First-principles data

r2SCAN meta-GGA run on Hf2Mo3Al4 in Fmmm finished: absorption cross section per unit volume of a small sphere in water from 400 to 700 nm = 11 μm²/μm³, absorption cross section per unit volume of a small sphere in water from 700 to 1350 nm = 4.2 μm²/μm³
r2SCAN meta-GGA run on Ga5PtY3 in P-62m finished: mean interband ε″ (800–2500 nm) = 22
r2SCAN meta-GGA run on Zn2RuMg8 in C2/m (remark: metallic, and in good metals electrons carry most of the heat) finished: ratio of bulk modulus to shear modulus = 1.95, longitudinal wave velocity = 4.89 km s⁻¹, transverse sound velocity = 2.69 km s⁻¹, vm = 3.00 km s⁻¹, Debye temp. = 334 K, minimal lattice thermal conductivity (k_min) = 0.80 W/mK
r2SCAN meta-GGA run on Sn2Ir2Sr in P4/nmm finished: Sr-4d N(EF) per eV per Sr atom = 0.37, Ir-5d N(EF) per eV per Ir atom = 0.45, Sn-5s N(EF) per eV per Sn atom = 0.053, Sn-5p N(EF) per eV per Sn atom = 0.37
HSE06 hybrid DFT run on AlBiS2 in C2/c finished: calculated band-gap energy = 0.00 eV
r2SCAN meta-GGA run on Ag4Pt2Ba3 in C2/m finished: density of states at the Fermi energy = 0.32 per eV per atom
r2SCAN+SOC run on TaTlRb2S4 in I-4 finished: spin-orbit-induced spin splitting in the valence band = 3 meV, conduction-band spin splitting = 0.00 meV
r2SCAN meta-GGA run on InYCa2O in P4/mmm finished: solar absorptance αs (opaque) = 56 %, daylight transmittance of a 10 nm film = 29 %, hyperbolic bandwidth = 0.00 eV, mean interband ε″ (800–2500 nm) = 15
r2SCAN+rVV10 run on MnGdKS3 in Cmcm finished: conduction-band effective mass = 3.30 m₀
r2SCAN+rVV10 run on La4SrTe5 in I4/mmm finished: mean atomic volume = 34.2 Å³/atom
r2SCAN meta-GGA run on BiLaF6 in Amm2 finished: density-of-states mass of conduction electrons = 1.4 m₀, Nc at 300 K = 4.3e+19 per cm³, energy separation to the next conduction band = 0.51 eV, hole effective mass = 2.4 m₀, mdh* = 5.1 m₀, NV (300 K) = 2.9e+20 per cm³
r2SCAN+rVV10 shifted to the HSE06 gap run on palladium nitrate in P21/c finished: RI at 589 nm (along b) = 1.92, refractive index n at 589 nm for polarisation normal to (100) = 1.98, real part of the refractive index for E ∥ c at 589 nm = 2.07
r2SCAN+rVV10 shifted to the HSE06 gap run on SnBa3S5 in I4/mcm finished: ordinary refractive index at 589 nm = 2.38, real part of the refractive index for E ∥ c at 589 nm = 2.42
r2SCAN meta-GGA run on In2Cu3NiHf2 in P3m1 finished: ρ × λ (worst axis) = 34.9 ×10⁻¹⁶ Ω m²
r2SCAN meta-GGA run on Ta4Nb4V in I4/mmm finished: DOS(EF) (with SOC) = 1.11 per eV per atom, SOC-corrected cohesive energy = 6.68 eV per atom
r2SCAN meta-GGA run on AlLiSi2O6 in P21/c finished: electron effective mass along [010] = 0.46 m₀, effective electron mass at 23° to the ab-plane normal = 0.47 m₀, electron effective mass at 3° from [10−1] = 0.49 m₀
r2SCAN+rVV10 shifted to the HSE06 gap run on Ca(NH3)2Br2 in C2/m finished: refractive index n (λ → ∞) = 1.62, electronic dielectric constant = 2.62, n at 589 nm = 1.64, Δn(λ → ∞) = 0.070, optical birefringence at 589 nm = 0.074, Vd = 41
r2SCAN meta-GGA run on In6Mg2Sr in Immm finished: formation enthalpy = -0.25 eV per atom
r2SCAN meta-GGA run on Nb2AcLaO8 in I-4 finished: mean atomic volume = 14.7 Å³/atom
r2SCAN meta-GGA run on ZnAgAmP2 in P3m1 finished: density of states at the Fermi energy = 0.48 per eV per atom
r2SCAN+rVV10 run on Ag2Na3Cl6 in R-3m finished: magnetic moment at the Ag site = 0.21 μ_B
r2SCAN+rVV10 run on C13H8CuF3N2Se in C2/m finished: mean net atomic charge of N from Bader analysis = -1.31 e, mean net atomic charge of H from Bader analysis = 0.08 e, mean net atomic charge of Cu from Bader analysis = 0.56 e, mean net atomic charge of C from Bader analysis = 0.28 e, mean net atomic charge of Se from Bader analysis = -0.22 e, mean net atomic charge of F from Bader analysis = -0.68 e
r2SCAN+U shifted to the HSE06 gap run on LiMnF4·H2O in Pnma finished: refractive index n (λ → ∞) = 1.54, electronic dielectric constant = 2.36, n at 589 nm = 1.57, Δn(λ → ∞) = 0.040, optical birefringence at 589 nm = 0.027, Vd = 23
r2SCAN+rVV10 run on Sn2Sr2AsP in P4mm finished: Sr-4d N(EF) per eV per Sr atom = 0.11, Sn-5s N(EF) per eV per Sn atom = 0.045, Sn-5p N(EF) per eV per Sn atom = 0.35, As-4s N(EF) per eV per As atom = 0.003, As-4p N(EF) per eV per As atom = 0.32, P-3p N(EF) per eV per P atom = 0.29
r2SCAN meta-GGA run on Rh3Nb2Mg in P4/mmm finished: ⟨V_Bader⟩(Mg) = 5.2 Å3, ⟨V_Bader⟩(Nb) = 13.4 Å3, ⟨V_Bader⟩(Rh) = 20.2 Å3
r2SCAN meta-GGA run on In7AgSr2 in P-4m2 finished: silver 4d occupation number per atom = 9.8, centre of gravity of the occupied Ag 4d states with respect to the Fermi energy = -4.91 eV, indium 5s occupation number per atom = 1.1, centre of gravity of the occupied In 5s states with respect to the Fermi energy = -5.90 eV, indium 5p occupation number per atom = 2.4, centre of gravity of the occupied In 5p states with respect to the Fermi energy = -2.87 eV
r2SCAN+rVV10 shifted to the HSE06 gap run on AlIn7Sb8 in F-43m finished: α_dir(589 nm) = 38 per μm, theoretical maximum power conversion efficiency of a 0.5 μm thick solar cell from direct absorption = 17.0 %
r2SCAN meta-GGA run on Ga2La8Ge in C2/m finished: ρ × λ (worst axis) = 29.8 ×10⁻¹⁶ Ω m²
r2SCAN meta-GGA run on SnCaTeO6 in P-31c, Sn-119 Moessbauer spectrometry finished: isomer shift at Sn nuclei (CaSnO3 or SnO2 standard) = 0.14 mm/s, Sn Mössbauer ΔEQ = -0.56 mm/s, main component Vzz of the EFG tensor at Sn = 6.70 ×10²¹ V/m², ηQ(Sn) = 0.00
r2SCAN meta-GGA run on GaY3OS in P21/m finished: reflectance at a wavelength of 450 nm = 27 %, reflectance at a wavelength of 550 nm = 41 %, reflectance at a wavelength of 633 nm = 46 %, reflectance at a wavelength of 650 nm = 46 %
r2SCAN meta-GGA run on PdNi2La4 in Cc finished: main component Vzz of the EFG tensor at Pd = 12.6 ×10²¹ V/m², ηQ(Pd) = 0.22, absolute value of eQV_zz/h at the palladium nucleus = 202 MHz, maximum palladium nuclear quadrupole resonance (NQR) frequency = 59.9 MHz
r2SCAN meta-GGA run on Co7Ga in Fm-3m finished: mean net atomic charge of Co from Bader analysis = -0.04 e, mean net atomic charge of Ga from Bader analysis = 0.25 e